Relaxed structures from a DFT study of one Re atom on free-standing monolayer 1H-MoSe2 with two neighbouring empty Se columns

They can include metastable forms and reference structures, such as a clean host or a free molecule. Learned potentials proposed many of the starting structures, and made any amorphous part.

A slab (Mo27ReSe50, net moment 3 μB), relaxed in r2SCAN+rVV10:
78
Lattice="14.8664 8.5831 0 -14.8664 8.5831 0 0 0 17" pbc="T T F"
Se 4.143 4.319 6.733
Se -2.414 4.42 6.733
Se -9.072 10.023 6.724
Se 0.846 0.564 6.778
Se 0.755 4.089 6.83
Se -5.754 4.324 6.823
Se 7.486 4.332 6.802
Se 2.516 7.094 6.828
Se -10.954 7.236 6.793
Se -7.495 7.199 6.816
Se -4.122 7.22 6.785
Se -0.773 7.159 6.821
Se 5.872 7.201 6.807
Se 9.244 7.226 6.836
Se -2.41 10.039 6.789
Se 0.892 10.005 6.801
Se 4.191 10.021 6.8
Se -5.745 10.055 6.776
Se 7.545 10.074 6.836
Se -4.023 12.913 6.803
Se -0.682 12.913 6.782
Se 2.506 12.917 6.777
Se 5.786 12.91 6.812
Se -2.287 15.751 6.763
Se 10.947 10.084 6.907
Mo 4.327 2.507 8.433
Mo 5.799 5.282 8.442
Mo -12.815 7.621 8.444
Mo -9.186 8.201 8.442
Mo -5.785 8.163 8.438
Mo -7.413 10.971 8.432
Mo -4.071 10.99 8.44
Mo -2.312 13.844 8.448
Mo -0.482 16.301 8.388
Mo 2.506 5.131 8.457
Mo -7.434 5.278 8.461
Mo -4.121 5.337 8.457
Mo -0.804 5.261 8.502
Mo -2.446 8.142 8.455
Mo 0.875 8.11 8.462
Mo 4.192 8.113 8.457
Mo 7.546 8.148 8.472
Mo 10.91 8.112 8.548
Mo -0.748 10.977 8.459
Mo 2.534 10.969 8.455
Mo 5.828 10.993 8.47
Mo 9.193 11.03 8.497
Mo -5.691 13.868 8.451
Mo 0.919 13.888 8.456
Mo 4.109 13.876 8.458
Mo 0.153 2.381 8.57
Mo -2.405 2.737 8.558
Re 13.389 9.424 9.834
Se 4.159 4.305 10.148
Se -5.762 4.365 10.122
Se 2.524 7.095 10.085
Se -10.944 7.247 10.097
Se -7.493 7.221 10.073
Se -4.141 7.243 10.109
Se -0.779 7.201 10.127
Se 5.856 7.179 10.106
Se 9.178 7.165 10.132
Se -9.073 10.03 10.145
Se -2.424 10.047 10.108
Se 0.894 10.011 10.115
Se 4.179 10.016 10.121
Se -5.755 10.057 10.093
Se 7.514 10.06 10.126
Se -7.389 12.897 10.078
Se -4.032 12.892 10.086
Se -0.688 12.903 10.137
Se 2.497 12.911 10.126
Se 5.779 12.922 10.114
Se 0.822 4.149 10.156
Se -2.487 4.493 10.234
Se -13.863 9.16 10.276
Se 10.935 10.019 10.265
Se -2.341 15.657 10.254

A slab (Mo27ReSe50, net moment 3 μB), relaxed in r2SCAN+rVV10:
78
Lattice="14.8664 8.5831 0 -14.8664 8.5831 0 0 0 17" pbc="T T F"
Se -2.434 4.32 6.731
Se -9.006 10.037 6.729
Se -2.458 10 6.746
Se -0.871 12.861 6.68
Se 0.882 0.597 6.806
Se 0.775 4.115 6.801
Se 4.109 4.19 6.789
Se -5.781 4.3 6.792
Se 7.488 4.351 6.78
Se -0.784 7.147 6.766
Se 2.516 7.082 6.808
Se -7.434 7.182 6.783
Se -4.116 7.16 6.756
Se 5.831 7.163 6.796
Se 9.226 7.23 6.812
Se -5.729 10.047 6.76
Se 0.891 10.006 6.785
Se 4.14 10.038 6.818
Se 10.955 10.05 6.802
Se 7.473 10.058 6.802
Se -4.063 12.934 6.793
Se 2.459 12.961 6.818
Se 5.704 12.968 6.838
Se -2.156 15.779 6.813
Se -10.886 7.388 6.882
Mo -2.237 2.549 8.438
Mo 2.475 5.131 8.446
Mo -0.818 5.249 8.436
Mo 5.807 5.236 8.437
Mo -7.441 5.281 8.449
Mo -4.127 5.272 8.427
Mo 9.15 5.298 8.438
Mo -5.749 8.136 8.424
Mo -2.454 8.102 8.415
Mo 0.862 8.085 8.434
Mo 7.5 8.142 8.445
Mo 10.962 8.149 8.444
Mo -9.046 8.193 8.447
Mo -10.611 10.821 8.445
Mo -0.81 10.927 8.405
Mo -7.35 11.022 8.427
Mo -4.078 10.986 8.421
Mo 9.166 10.982 8.441
Mo 0.686 13.691 8.45
Mo 0.132 2.334 8.471
Mo 4.164 8.096 8.453
Mo -12.049 8.971 8.502
Mo 2.482 11.01 8.465
Mo 5.79 11.017 8.464
Mo -2.374 13.852 8.455
Mo 4.064 13.948 8.536
Mo -0.343 16.234 8.573
Re 1.657 15.465 9.733
Se 0.775 4.154 10.102
Se 4.109 4.189 10.096
Se -5.76 4.304 10.086
Se -2.44 4.33 10.133
Se 7.487 4.343 10.089
Se 2.502 7.083 10.078
Se -7.395 7.192 10.091
Se -4.107 7.168 10.084
Se -0.801 7.158 10.087
Se 5.836 7.151 10.095
Se 9.221 7.224 10.071
Se -5.721 10.047 10.086
Se -2.453 9.995 10.077
Se 0.846 9.996 10.083
Se 4.145 10.025 10.108
Se 7.492 10.049 10.098
Se -8.986 10.06 10.145
Se 10.956 10.058 10.078
Se -0.841 12.783 10.142
Se -4.076 12.906 10.085
Se 5.771 12.939 10.122
Se -2.231 15.794 10.137
Se -10.725 7.384 10.205
Se 2.443 13.006 10.244
Se 0.886 0.679 10.32

A slab (Mo27ReSe50, net moment 3 μB), relaxed in r2SCAN+rVV10:
78
Lattice="14.8664 8.5831 0 -14.8664 8.5831 0 0 0 17" pbc="T T F"
Se 0.76 0.522 6.685
Se 0.817 4.106 6.835
Se -5.757 4.328 6.808
Se 4.12 4.264 6.754
Se -2.417 4.354 6.753
Se 2.513 7.105 6.824
Se -7.443 7.212 6.841
Se -4.111 7.207 6.81
Se -0.782 7.17 6.804
Se 5.852 7.186 6.798
Se 9.236 7.209 6.821
Se -10.834 7.271 6.781
Se -9.066 10.031 6.817
Se -2.434 10.046 6.814
Se 0.877 10.02 6.809
Se 4.16 10.037 6.797
Se -5.758 10.074 6.842
Se 7.514 10.056 6.791
Se 10.961 10.066 6.812
Se -7.368 12.9 6.829
Se -4.043 12.916 6.823
Se -0.751 12.925 6.784
Se 5.752 12.932 6.812
Se 2.419 12.967 6.781
Se -2.217 15.779 6.786
Mo 5.827 5.274 8.445
Mo -12.676 7.878 8.367
Mo 7.528 8.15 8.447
Mo 5.82 10.993 8.445
Mo 9.18 10.999 8.448
Mo 4.043 13.913 8.434
Mo -0.365 16.248 8.439
Mo 0.094 2.301 8.461
Mo -2.235 2.565 8.451
Mo 2.523 5.168 8.47
Mo -7.431 5.288 8.463
Mo -4.114 5.299 8.458
Mo -0.792 5.261 8.461
Mo -2.438 8.136 8.468
Mo 0.87 8.107 8.461
Mo 4.176 8.117 8.452
Mo -9.079 8.173 8.526
Mo -5.759 8.154 8.484
Mo 10.954 8.154 8.451
Mo -10.589 11.023 8.52
Mo -7.43 11 8.499
Mo -4.073 11.01 8.484
Mo -0.768 10.985 8.466
Mo 2.508 11.01 8.459
Mo -5.69 13.873 8.47
Mo -2.358 13.869 8.472
Mo 0.803 13.936 8.455
Re -11.726 9.385 9.958
Se 0.8 4.12 10.093
Se -5.753 4.313 10.101
Se 4.173 4.323 10.136
Se 7.486 4.364 10.117
Se 2.518 7.12 10.102
Se -7.399 7.173 10.139
Se -4.096 7.188 10.13
Se -0.777 7.166 10.121
Se 5.858 7.19 10.098
Se 9.232 7.231 10.086
Se -2.419 10.041 10.132
Se 0.885 10.019 10.113
Se 4.17 10.036 10.103
Se -5.743 10.064 10.14
Se 7.513 10.055 10.098
Se 10.959 10.069 10.09
Se -4.04 12.931 10.13
Se -0.73 12.921 10.136
Se 5.747 12.917 10.081
Se 2.441 12.967 10.126
Se -2.213 15.809 10.121
Se -2.421 4.347 10.155
Se -10.713 7.153 10.244
Se 0.686 0.629 10.315
Se -9.109 10.017 10.304

A slab (Mo27ReSe50, net moment 3 μB), relaxed in r2SCAN+rVV10:
78
Lattice="14.8664 8.5831 0 -14.8664 8.5831 0 0 0 17" pbc="T T F"
Se -2.453 4.349 6.729
Se -8.967 9.984 6.679
Se -5.695 10.039 6.744
Se -0.787 12.9 6.73
Se 0.777 0.466 6.806
Se 4.149 4.233 6.817
Se -5.776 4.31 6.779
Se 7.492 4.354 6.785
Se 2.521 7.04 6.837
Se -0.766 7.138 6.781
Se -7.433 7.182 6.791
Se -4.1 7.183 6.758
Se 5.84 7.15 6.817
Se 9.213 7.222 6.808
Se -10.852 7.41 6.812
Se -2.406 10.023 6.755
Se 0.904 10.01 6.79
Se 4.156 10.026 6.801
Se 10.919 10.048 6.789
Se 7.485 10.052 6.796
Se -4.061 12.916 6.765
Se 2.422 13.046 6.8
Se 5.729 12.959 6.811
Se -2.215 15.781 6.802
Se 0.781 4.046 6.881
Mo -2.329 2.568 8.445
Mo -0.837 5.238 8.446
Mo -7.427 5.277 8.437
Mo -4.134 5.291 8.426
Mo -5.739 8.143 8.419
Mo -2.435 8.121 8.422
Mo 0.884 8.082 8.448
Mo 10.922 8.162 8.447
Mo -10.466 10.916 8.449
Mo -7.322 11.003 8.404
Mo -4.052 10.991 8.414
Mo -0.765 10.958 8.426
Mo 2.509 11.031 8.44
Mo 5.801 11.009 8.444
Mo 9.165 10.996 8.437
Mo -2.4 13.835 8.436
Mo -5.695 13.872 8.434
Mo 0.648 13.956 8.436
Mo 4.065 14.003 8.442
Mo -0.008 2.247 8.501
Mo 2.492 5.129 8.535
Mo 5.826 5.229 8.465
Mo 4.167 8.091 8.463
Mo 7.51 8.142 8.453
Mo -9.074 8.185 8.454
Mo -0.351 16.114 8.472
Mo -12.152 8.755 8.571
Re 2.38 2.286 9.735
Se -5.769 4.314 10.088
Se -2.483 4.355 10.144
Se 2.512 7.112 10.12
Se -7.404 7.185 10.083
Se -4.104 7.19 10.085
Se -0.795 7.168 10.09
Se 5.848 7.161 10.107
Se 9.218 7.209 10.079
Se -10.828 7.338 10.135
Se -8.914 10.047 10.14
Se -5.692 10.046 10.075
Se -2.417 10.026 10.082
Se 0.889 10.027 10.084
Se 4.154 10.048 10.097
Se 10.92 10.049 10.096
Se 7.492 10.063 10.094
Se -7.343 12.902 10.083
Se -4.061 12.894 10.086
Se -0.792 12.889 10.132
Se 2.415 13.043 10.076
Se 5.737 12.958 10.069
Se -2.249 15.761 10.102
Se 0.703 4.187 10.203
Se 4.117 4.196 10.245
Se 0.705 0.429 10.321

A slab (Mo27ReSe50, net moment 3 μB), relaxed in r2SCAN+rVV10:
78
Lattice="14.8664 8.5831 0 -14.8664 8.5831 0 0 0 17" pbc="T T F"
Se 0.781 0.627 6.789
Se 4.253 4.337 6.789
Se -2.49 4.394 6.768
Se -4.107 7.229 6.836
Se 5.88 7.21 6.84
Se -10.839 7.264 6.809
Se -2.386 10.028 6.841
Se 4.158 10.033 6.841
Se 10.784 10.046 6.793
Se -9.027 10.063 6.802
Se -5.698 10.076 6.835
Se 7.465 10.067 6.836
Se -3.998 12.926 6.846
Se -0.71 12.935 6.826
Se 5.768 12.932 6.849
Se -2.195 15.823 6.819
Se 0.898 3.865 6.904
Se -5.785 4.353 6.853
Se -0.753 7.082 6.863
Se 2.543 7.068 6.865
Se -7.45 7.227 6.865
Se 9.244 7.224 6.872
Se 0.894 9.99 6.853
Se -7.311 12.937 6.851
Se 2.467 12.977 6.858
Re 2.034 2.134 8.5
Mo -0.479 2.167 8.5
Mo 4.328 2.529 8.5
Mo -2.654 2.61 8.5
Mo -0.806 5.138 8.5
Mo 2.574 5.117 8.5
Mo -7.443 5.301 8.5
Mo -4.135 5.341 8.5
Mo 5.897 5.314 8.5
Mo -12.524 7.931 8.5
Mo -2.414 8.113 8.5
Mo 0.896 8.053 8.5
Mo 4.191 8.111 8.5
Mo -9.133 8.197 8.5
Mo -5.751 8.182 8.5
Mo 7.528 8.171 8.5
Mo 10.943 8.196 8.5
Mo -7.331 11.021 8.5
Mo -4.028 11.004 8.5
Mo -0.742 10.98 8.5
Mo 2.515 10.991 8.5
Mo 5.799 11.006 8.5
Mo 9.095 11.012 8.5
Mo -5.648 13.881 8.5
Mo -2.338 13.893 8.5
Mo 4.123 13.925 8.5
Mo 0.809 13.981 8.5
Mo -0.382 16.247 8.5
Se 0.898 3.865 10.097
Se -5.785 4.353 10.147
Se -0.753 7.082 10.137
Se 2.543 7.068 10.135
Se -7.45 7.227 10.135
Se 9.244 7.224 10.128
Se 0.894 9.99 10.147
Se -7.311 12.937 10.149
Se 2.467 12.977 10.142
Se 0.781 0.627 10.211
Se 4.253 4.337 10.211
Se -2.49 4.393 10.232
Se -4.107 7.229 10.164
Se 5.88 7.21 10.16
Se -10.839 7.264 10.191
Se -2.386 10.028 10.159
Se 4.158 10.033 10.159
Se 10.784 10.046 10.207
Se -9.027 10.063 10.198
Se -5.698 10.076 10.165
Se 7.465 10.067 10.164
Se -3.998 12.926 10.153
Se -0.71 12.935 10.174
Se 5.768 12.932 10.151
Se -2.195 15.823 10.181

A slab (Mo27ReSe50, net moment 3 μB), relaxed in r2SCAN+rVV10:
78
Lattice="14.8664 8.5831 0 -14.8664 8.5831 0 0 0 17" pbc="T T F"
Se 0.806 4.584 6.407
Se -2.534 4.439 6.55
Se 4.166 4.211 6.74
Se 2.553 7.175 6.726
Se -0.853 7.311 6.675
Se -13.942 9.095 6.711
Se 10.851 10.047 6.733
Se -5.785 4.319 6.774
Se -10.79 7.135 6.815
Se -7.472 7.205 6.825
Se 5.871 7.16 6.779
Se 9.264 7.21 6.817
Se -4.161 7.251 6.757
Se -9.161 10.024 6.802
Se 4.179 10.03 6.782
Se 7.495 10.019 6.773
Se -5.771 10.086 6.798
Se -2.454 10.105 6.774
Se 0.874 10.058 6.766
Se -7.358 12.912 6.799
Se -0.723 12.947 6.777
Se 2.476 12.944 6.814
Se 5.806 12.867 6.806
Se -4.012 12.961 6.819
Se -2.086 15.866 6.869
Mo -0.13 2.672 7.564
Mo -0.874 5.353 8.231
Mo -2.44 2.668 8.287
Mo 2.499 5.187 8.299
Mo -4.114 5.322 8.387
Mo 5.83 5.253 8.431
Mo 0.854 8.111 8.371
Mo 4.183 8.103 8.416
Mo 7.537 8.133 8.438
Mo -5.785 8.173 8.446
Mo -2.469 8.178 8.405
Mo 10.979 8.179 8.444
Mo -0.772 10.998 8.443
Mo 2.516 10.971 8.442
Mo 9.142 10.983 8.422
Mo 4.08 2.398 8.498
Mo -7.419 5.264 8.451
Mo -12.515 7.771 8.52
Mo -9.138 8.149 8.486
Mo -7.423 11.013 8.459
Mo -4.085 11.029 8.455
Mo 5.84 10.954 8.451
Mo 4.162 13.797 8.481
Mo -5.686 13.88 8.457
Mo -2.314 13.898 8.48
Mo 0.807 13.909 8.481
Mo -0.206 16.267 8.586
Re 1.812 1.646 8.796
Se 0.766 3.871 9.681
Se -2.4 4.404 10.042
Se -0.791 7.148 10.005
Se 2.483 7.066 10.001
Se 10.951 10.107 10.038
Se -5.723 4.317 10.068
Se 4.09 4.299 10.085
Se 7.486 4.342 10.099
Se -7.434 7.19 10.101
Se -4.116 7.205 10.069
Se 5.848 7.163 10.078
Se 9.255 7.229 10.078
Se 0.871 9.982 10.071
Se 4.166 9.992 10.096
Se 7.521 10.02 10.104
Se -9.137 10.054 10.149
Se -5.761 10.075 10.111
Se -2.435 10.05 10.098
Se 5.834 12.848 10.121
Se -4.029 12.942 10.11
Se 2.471 12.899 10.12
Se -10.749 7.105 10.168
Se -0.73 12.908 10.164
Se -2.167 15.834 10.154
Se -13.732 8.728 10.593

A slab (Mo27ReSe50, net moment 3 μB), relaxed in r2SCAN+rVV10:
78
Lattice="14.8664 8.5831 0 -14.8664 8.5831 0 0 0 17" pbc="T T F"
Se 0.76 0.603 6.803
Se 4.248 4.317 6.811
Se -2.486 4.382 6.768
Se -4.097 7.213 6.833
Se 5.878 7.204 6.841
Se -10.781 7.253 6.799
Se -9.011 10.045 6.785
Se -2.394 10.014 6.838
Se 4.156 10.037 6.844
Se 10.791 10.02 6.793
Se -5.7 10.059 6.837
Se 7.469 10.055 6.835
Se -7.324 12.922 6.848
Se -4.019 12.908 6.842
Se -0.749 12.906 6.816
Se -2.185 15.799 6.828
Se 0.88 3.888 6.897
Se -5.774 4.333 6.851
Se -0.75 7.085 6.861
Se 2.545 7.068 6.862
Se -7.424 7.208 6.86
Se 9.243 7.206 6.869
Se 0.897 9.994 6.854
Se 5.77 12.924 6.854
Se 2.446 12.999 6.855
Re 2.028 2.15 8.502
Mo -0.473 2.177 8.502
Mo -2.642 2.594 8.5
Mo -0.81 5.144 8.5
Mo 2.556 5.119 8.5
Mo -7.428 5.288 8.5
Mo -4.122 5.326 8.5
Mo 5.889 5.304 8.499
Mo -2.414 8.103 8.5
Mo 0.901 8.053 8.5
Mo 4.191 8.109 8.499
Mo -12.297 8.158 8.502
Mo -9.093 8.193 8.5
Mo -5.738 8.161 8.5
Mo 7.533 8.159 8.499
Mo 10.939 8.175 8.5
Mo -7.342 11.004 8.499
Mo -4.036 10.991 8.5
Mo -0.754 10.958 8.5
Mo 2.514 11.006 8.5
Mo 5.805 10.996 8.5
Mo 9.106 10.993 8.5
Mo -10.521 11.053 8.5
Mo -5.661 13.864 8.499
Mo -2.365 13.865 8.5
Mo 4.119 13.924 8.5
Mo 0.729 13.96 8.5
Mo -0.339 16.151 8.501
Se 0.88 3.89 10.105
Se -5.774 4.332 10.149
Se -0.75 7.086 10.138
Se 2.545 7.068 10.137
Se -7.423 7.208 10.14
Se 9.243 7.206 10.13
Se 0.897 9.993 10.146
Se 5.77 12.924 10.146
Se 2.446 12.998 10.146
Se 0.759 0.603 10.2
Se 4.248 4.317 10.188
Se -2.486 4.383 10.232
Se -4.097 7.213 10.166
Se 5.878 7.204 10.158
Se -10.779 7.252 10.203
Se -9.011 10.045 10.214
Se -2.395 10.014 10.161
Se 4.156 10.037 10.156
Se 10.791 10.02 10.207
Se -5.701 10.06 10.162
Se 7.47 10.054 10.164
Se -7.324 12.922 10.15
Se -4.019 12.908 10.158
Se -0.749 12.905 10.184
Se -2.186 15.798 10.172

A slab (Mo27ReSe50, net moment 3 μB), relaxed in r2SCAN+rVV10:
78
Lattice="14.8664 8.5831 0 -14.8664 8.5831 0 0 0 17" pbc="T T F"
Se -2.44 4.455 6.695
Se 0.692 4.199 6.797
Se 4.084 4.227 6.79
Se -5.769 4.3 6.814
Se 7.472 4.331 6.807
Se -10.905 7.126 6.788
Se 2.5 7.104 6.81
Se -7.506 7.179 6.802
Se -4.155 7.24 6.774
Se -0.809 7.203 6.802
Se 5.859 7.154 6.82
Se -9.182 10.017 6.786
Se 0.877 10.008 6.797
Se 4.188 9.995 6.81
Se 7.541 10.03 6.839
Se -5.799 10.071 6.781
Se -2.446 10.069 6.778
Se -4.019 12.947 6.802
Se -0.67 12.927 6.785
Se 2.506 12.888 6.782
Se 5.794 12.861 6.817
Se -2.151 15.842 6.788
Se 9.275 7.229 6.854
Se 10.934 10.073 6.865
Se 2.001 1.197 7.077
Mo 3.988 2.318 8.384
Mo 2.432 5.166 8.445
Mo -4.14 5.342 8.428
Mo -9.201 8.123 8.444
Mo -5.822 8.165 8.434
Mo -2.481 8.171 8.441
Mo -7.468 10.99 8.438
Mo -4.101 11.013 8.435
Mo -0.769 10.982 8.449
Mo -2.292 13.877 8.438
Mo -2.402 2.705 8.477
Mo 5.783 5.229 8.453
Mo -7.439 5.263 8.459
Mo -0.848 5.309 8.475
Mo -12.662 7.648 8.502
Mo 0.856 8.112 8.454
Mo 4.175 8.083 8.461
Mo 7.544 8.117 8.481
Mo 10.968 8.139 8.542
Mo 2.522 10.95 8.459
Mo 5.838 10.954 8.478
Mo 9.196 10.997 8.492
Mo 4.123 13.812 8.474
Mo -5.689 13.873 8.458
Mo 0.945 13.892 8.463
Mo -0.38 16.284 8.478
Mo 0.305 2.474 8.585
Re -1.344 0.946 9.789
Se 4.075 4.192 10.061
Se -5.757 4.347 10.105
Se 7.467 4.311 10.09
Se 2.501 7.099 10.094
Se 5.839 7.134 10.109
Se -7.496 7.204 10.086
Se -4.164 7.242 10.092
Se -0.824 7.229 10.114
Se 9.225 7.178 10.132
Se -9.212 10.033 10.056
Se 0.869 10.006 10.111
Se 4.172 9.988 10.122
Se 7.525 10.023 10.134
Se -5.798 10.067 10.086
Se -2.457 10.067 10.101
Se -4.016 12.918 10.081
Se -0.683 12.906 10.121
Se 2.493 12.882 10.138
Se 5.802 12.873 10.125
Se 0.759 4.253 10.178
Se -2.511 4.465 10.17
Se -10.88 7.145 10.158
Se 10.98 10.043 10.235
Se -2.199 15.712 10.229
Se 1.131 0.655 10.305

A slab (Mo27Se50), relaxed in r2SCAN+rVV10:
77
Lattice="14.8664 8.5831 0 -14.8664 8.5831 0 0 0 17" pbc="T T F"
Se 0.867 0.505 6.785
Se -2.418 4.337 6.796
Se -7.406 7.181 6.842
Se -4.092 7.183 6.84
Se -0.774 7.168 6.841
Se -9.039 10.019 6.796
Se -5.737 10.049 6.841
Se -2.431 10.038 6.84
Se -4.08 12.918 6.842
Se -0.805 12.911 6.796
Se 0.774 4.107 6.851
Se 4.088 4.153 6.858
Se -5.744 4.304 6.851
Se 7.465 4.334 6.851
Se 2.508 7.088 6.866
Se 5.822 7.156 6.853
Se 9.212 7.215 6.864
Se -10.831 7.365 6.853
Se 0.888 10.045 6.852
Se 4.155 10.054 6.851
Se 7.497 10.051 6.851
Se 10.962 10.051 6.857
Se 5.754 12.959 6.863
Se 2.423 13.056 6.858
Se -2.206 15.791 6.852
Mo 0.13 2.291 8.5
Mo -2.229 2.556 8.5
Mo 2.461 5.127 8.5
Mo 5.786 5.231 8.5
Mo -7.411 5.281 8.5
Mo -4.097 5.286 8.499
Mo -0.8 5.25 8.5
Mo 9.144 5.289 8.5
Mo -5.746 8.138 8.5
Mo -2.432 8.127 8.499
Mo 0.872 8.113 8.5
Mo 4.16 8.111 8.5
Mo 7.503 8.136 8.5
Mo -9.055 8.161 8.5
Mo 10.932 8.155 8.5
Mo -12.088 8.83 8.5
Mo -10.677 10.742 8.5
Mo -7.379 11.003 8.5
Mo -4.08 11 8.5
Mo -0.786 10.983 8.5
Mo 2.51 11.045 8.5
Mo 5.81 11.019 8.5
Mo 9.179 10.982 8.5
Mo -2.405 13.857 8.5
Mo 0.644 13.963 8.5
Mo 4.082 13.977 8.5
Mo -0.31 16.14 8.5
Se 0.774 4.108 10.149
Se 4.088 4.154 10.142
Se -5.744 4.304 10.148
Se 7.465 4.334 10.149
Se 2.508 7.089 10.134
Se 5.822 7.156 10.146
Se 9.212 7.215 10.135
Se -10.831 7.365 10.147
Se 0.888 10.045 10.147
Se 4.155 10.054 10.148
Se 7.497 10.051 10.148
Se 10.961 10.051 10.142
Se 5.755 12.958 10.136
Se 2.423 13.055 10.142
Se -2.206 15.791 10.148
Se 0.866 0.505 10.215
Se -2.418 4.338 10.203
Se -7.406 7.18 10.158
Se -4.092 7.183 10.159
Se -0.774 7.168 10.159
Se -9.039 10.019 10.203
Se -5.737 10.048 10.158
Se -2.431 10.038 10.159
Se -4.08 12.918 10.157
Se -0.805 12.911 10.204
